* Hf4ZrRh (space group P4/mmm, #123), +0.5% uniaxial strain along [001]: LDA DOS within ~0.2 eV of EF 1.039 states/eV per atom
* W3Ir (space group Pm-3n, #223): LAK DOS within ~0.2 eV of EF 0.858 states/eV per atom